* β-gallia, substitutional As impurity at the Ga site, 6-fold O-coordinated Ga site, mean distance 2.00 Å, total magnetic moment 1 μB for q = +1 and 0 μB for q = 0, metastable configuration for q = +1: r²SCAN (remark: one charge is never the lowest (negative U); such barriers missed their lab check, and real ones can be far lower) ΔEb for e⁻ capture (Marcus), initial charge state +1 0.00 eV